First-principles data

At the PBEsol level, intergranular diffusion of rhenium along the Σ3(112)[1-10] symmetrical tilt boundary of bcc molybdenum (remark: the same calculation in r2SCAN missed its lab check) shows an activation energy including any defect formation (along [1-10]) of 4.13 eV, an activation energy including any defect formation (along [11-1]) of 3.95 eV, an activation energy in the easiest direction minus the bulk's of -0.36 eV and an activation energy in the easiest direction minus the bulk's, plus the segregation energy of -0.51 eV. At the r²SCAN level, chlorine diffusion along the (10-11)[1-210] symmetric tilt grain boundary in hexagonal close-packed ruthenium (remark: this method missed its lab check) shows an activation energy including any defect formation (along [1-210]) of 2.53 eV, an activation energy including any defect formation (along [10-1-2]) of 3.72 eV, an activation energy in the easiest direction minus the bulk's of -1.48 eV and an activation energy in the easiest direction minus the bulk's, plus the segregation energy of -2.17 eV. At the RPBE level, grain-boundary diffusion of As along the Σ11 (113)[1-10] symmetric tilt boundary of fcc Ir (remark: the same calculation in r2SCAN missed its lab check) shows an activation energy including any defect formation (along [1-10]) of 2.37 eV. At the PBEsol level, grain-boundary diffusion of Hf along the Σ11 (113)[1-10] symmetric tilt boundary of fcc Cu (remark: the same calculation in r2SCAN missed its lab check) shows an activation energy including any defect formation (along [1-10]) of 1.52 eV, an activation energy including any defect formation (along [33-2]) of 1.79 eV, an activation energy in the easiest direction minus the bulk's of -0.23 eV and an activation energy in the easiest direction minus the bulk's, plus the segregation energy of -0.63 eV. According to r²SCAN, lateral Zr diffusion within the coincidence-lattice interface of Rh(111) on Ti-terminated TiN(111) (matched at 16:13 surface cells, rotated by 13.9°, TiN strained by -0.4% and -0.4%) (remark: this method missed its lab check; an idealized interface; metastable, as the host can rebuild around the defect) has an activation energy including any defect formation (along [-101]) of 3.10 eV, an activation energy including any defect formation (along [1-21]) of 3.10 eV, an activation energy in the easiest direction minus the bulk's of -0.36 eV and an activation energy in the easiest direction minus the bulk's, plus the segregation energy of -0.31 eV. At the r²SCAN level, Al diffusion along the coincidence interface of Cu(001) with TiN(001) (matched at 13:9 surface cells, rotated by 33.7°, TiN strained by 1.5% and 1.5%) (remark: this method missed its lab check; an idealized interface) shows an activation energy including any defect formation (along [110]) of 1.29 eV, an activation energy including any defect formation (along [-110]) of 1.29 eV, an activation energy in the easiest direction minus the bulk's of -0.59 eV and an activation energy in the easiest direction minus the bulk's, plus the segregation energy of -0.80 eV. At the PBEsol level, N diffusion along the coincidence interface of Cu(111) with Ti(0001) (matched at 4:3 surface cells, rotated by 30°, Ti strained by -0.6% and -0.6%) (remark: the same calculation in r2SCAN missed its lab check; an idealized interface; metastable, as the host can rebuild around the defect; the defect probably lies lower away from the interface) shows an activation energy including any defect formation (along [-101]) of 0.13 eV, an activation energy including any defect formation (along [1-21]) of 0.13 eV, an activation energy in the easiest direction minus the bulk's of -0.95 eV and an activation energy in the easiest direction minus the bulk's, plus the segregation energy of -4.64 eV. According to r²SCAN, Be diffusion along the Σ5 (310)[001] symmetric tilt grain boundary in fcc Rh (remark: this method missed its lab check) has an activation energy including any defect formation (along [001]) of 1.50 eV, an activation energy including any defect formation (along [1-30]) of 1.56 eV, an activation energy in the easiest direction minus the bulk's of -1.50 eV and an activation energy in the easiest direction minus the bulk's, plus the segregation energy of -2.41 eV.